First-principles data

formula  symmetry  system  method  result
Y₃Ru₂Ge₃  Cmcm, orthorhombic  -  r²SCAN  mean Bader basin volume (Y) 16.1 Å³; mean Bader basin volume (Ru) 22.5 Å³; mean Bader basin volume (Ge) 22.5 Å³
Y3Ag2Zn2  C2/m  -  r²SCAN  mean Bader charge (Y) 1.52 e; mean Bader charge (Ag) -1.54 e; mean Bader charge (Zn) -0.74 e
Cs4Pu3O10  P-1  -  r2SCAN+U  nearest neighbours (Pu–O) 1.90 Å; nearest neighbours (Cs–O) 3.11 Å
Ba₆Sr₇  R-3m, rhombohedral  -  r²SCAN  nearest neighbours (Sr–Sr) 4.07 Å; nearest neighbours (Ba–Ba) 4.08 Å; nearest neighbours (Ba–Sr) 4.50 Å
AsP₃  Cm, monoclinic  -  r2SCAN+rVV10  volume 20.7 Å³/atom
Ta3Ir4Zn  P4/mmm  193Ir Mössbauer spectrum  r²SCAN  mean isomer shift against Ir metal 0.61 mm/s
La₄PdSe₂S  P2/m, monoclinic  -  r2SCAN+rVV10  elastic constant (C44) 43.2 GPa; elastic constant (C55) 34.7 GPa; elastic constant (C66) 31.6 GPa; elastic constant (C15) -5.5 GPa; elastic constant (C25) 13.5 GPa; elastic constant (C35) 3.9 GPa
Ca₂Cu₄In₃  Cmce, orthorhombic  -  r²SCAN  field gradient Vzz (Ca) 1.61 ×10²¹ V/m²; field gradient's asymmetry (Ca) 0.23; quadrupole coupling size (Ca) 1.58 MHz; highest NQR line (Ca) 0.338 MHz